Within r2SCAN, the Hf-Rh-Al compound HfRhAl (Pnma, no. 62) is found to have a unscreened plasma energy of free electrons of 3.66 eV, a least unscreened plasma energy over polarisations of 2.90 eV, a lowest plasmon of 17.09 eV, a sunlight absorbed by an opaque piece of 43 %, a daylight through a 10 nm film of 23 % and a width of hyperbolic range of 0.00 eV. the iron copper antimonide FeCuSb2 (P-3m1, no. 164) was studied in r2SCAN, where its unscreened plasma energy of free electrons equals 4.33 eV, its lowest plasmon equals 16.14 eV, its plasmonic quality −ε1/ε2 at 633 nm equals 0.35, its sunlight absorbed by an opaque piece equals 34 %, its daylight through a 10 nm film equals 19 % and its mean interband ε2 from 800 to 2500 nm equals 52. the La-Cu-Zn compound LaCu2Zn (P6_3/mmc, no. 194) was studied in r2SCAN, where its unscreened plasma energy of free electrons equals 4.83 eV, its least unscreened plasma energy over polarisations equals 3.10 eV, its lowest plasmon equals 11.92 eV, its plasmonic quality −ε1/ε2 at 633 nm equals 0.81, its sunlight absorbed by an opaque piece equals 36 % and its daylight through a 10 nm film equals 33 %. the Ho-Rh-Sn compound HoRhSn (P-62m, no. 189) was studied in r2SCAN, where its unscreened plasma energy of free electrons equals 3.38 eV, its least unscreened plasma energy over polarisations equals 2.82 eV, its lowest plasmon equals 14.87 eV, its sunlight absorbed by an opaque piece equals 50 %, its daylight through a 10 nm film equals 25 % and its width of hyperbolic range equals 0.00 eV. the magnesium gold antimonide Mg4Au5Sb (P4/mmm, no. 123) was studied in r2SCAN, where its unscreened plasma energy of free electrons equals 6.36 eV, its least unscreened plasma energy over polarisations equals 5.15 eV, its lowest plasmon equals 9.49 eV, its plasmonic quality −ε1/ε2 at 633 nm equals 1.3, its sunlight absorbed by an opaque piece equals 19 % and its daylight through a 10 nm film equals 21 %. the Ca-Pd-In compound Ca3Pd3In (Cmcm, no. 63) was studied in r2SCAN, where its unscreened plasma energy of free electrons equals 3.60 eV, its least unscreened plasma energy over polarisations equals 2.91 eV, its lowest plasmon equals 9.84 eV, its plasmonic quality −ε1/ε2 at 633 nm equals 0.98, its sunlight absorbed by an opaque piece equals 35 % and its daylight through a 10 nm film equals 47 %. Within r2SCAN, the W-Rh-Ir compound W2Rh3Ir3 (Amm2, no. 38) is found to have a unscreened plasma energy of free electrons of 4.34 eV, a least unscreened plasma energy over polarisations of 4.24 eV, a sunlight absorbed by an opaque piece of 38 %, a daylight through a 10 nm film of 9 %, a width of hyperbolic range of 0.00 eV and a mean interband ε2 from 800 to 2500 nm of 39. Within r2SCAN, ordered In0.0625Ga0.875Al0.0625 (Amm2, no. 38) is found to have a unscreened plasma energy of free electrons of 10.18 eV, a least unscreened plasma energy over polarisations of 9.78 eV, a lowest plasmon of 13.54 eV, a plasmonic quality −ε1/ε2 at 633 nm of 3.3, a sunlight absorbed by an opaque piece of 7 % and a daylight through a 10 nm film of 8 %.